| crystal | space group | case | theory | remark | result |
|---|---|---|---|---|---|
| monoclinic hafnia | - | nearest-neighbor N_{O}–N_{O} pair, O sites: CN = 3 to Hf, d_avg = 2.08 Å, and CN = 3 to Hf, d_avg = 2.08 Å, M = 1 μB (q = +3), 2 μB (q = +2), metastable at q = +2 | DD-r²SCAN | it has rearranged away from the named sites | trap level Et − Ev (+3/+2) 2.69 eV; trap depth Ec − Et (+3/+2) 3.89 eV |
| α-quartz silica | - | Tc_{Si}, N↑ − N↓ equivalent to 3 μB at q = -2 and 4 μB at q = -3, higher-lying local minimum at q = -2 | DD-r²SCAN | an unsure charge correction | trap level Et − Ev (−2/−3) 8.78 eV; trap depth Ec − Et (−2/−3) 1.80 eV |
| wurtzite GaN | P63mc | Ge on Ga's site next to a vacancy of N, net spin 0 μB at charge +2 and 1 μB at charge +1, in a metastable form at charge +1 | DD-r²SCAN | the pair isn't bound at some charges | trap level Et − Ev (+2/+1) 2.44 eV; trap depth Ec − Et (+2/+1) 1.25 eV |
| tetragonal zirconium silicate | I41/amd, No. 141 | Ir_{Si} | r²SCAN with HSE06 band edges | spin-orbit coupling matters here, and is left out; less sure for a partly filled d or f shell; an unsure finite-size correction; the host's gap may be too narrow | trap level Et − Ev (−4/−5) 5.73 eV; trap depth Ec − Et (−4/−5) 0.72 eV |
| Al4Sb3As | P-43m | Cr on Al's site, an ordered alloy | r²SCAN+rVV10 with HSE06 band edges | spin-orbit coupling matters here, and is left out; less sure for a partly filled d or f shell; this method missed its lab check | trap level Et − Ev (+1/0) 0.22 eV; trap depth Ec − Et (+1/0) 1.21 eV; trap level Et − Ev (0/−1) 0.96 eV; trap depth Ec − Et (0/−1) 0.46 eV |
| silicon | - | nearest-neighbor Si_{i}–Al_{Si} pair, spin state with total moment 1 μB for defect charge +2 and 0 μB for defect charge +1 | r2SCAN | it has rearranged away from the named sites; one charge would lose its carrier to a band; this method missed its lab check | trap level Et − Ev (+2/+1) -0.03 eV; trap depth Ec − Et (+2/+1) 0.80 eV |
| 4H-silicon carbide | P63mc, No. 186 | silicon vacancy adjacent to a vanadium atom occupying a silicon lattice site, energetically preferred configuration in each charge state | DD-r²SCAN | the spin is unsure; not checked against measurements | trap level Et − Ev (−2/−3) 2.78 eV; d(ET − EV)/dp, -2/-3 level 16 meV/GPa; pressure coefficient of the depth of the (-2/-3) charge transition level below the conduction band edge -13 meV/GPa |
| alpha-aluminum oxide | - | nearest-neighbor Cl_{O}–Ca_{Al} pair, energetically preferred configuration in each charge state | HSE06 | not checked against measurements | trap level Et − Ev (+1/0) 0.84 eV; d(ET − EV)/dp, +1/0 level -4 meV/GPa; pressure coefficient of the depth of the (+1/0) charge transition level below the conduction band edge 55 meV/GPa |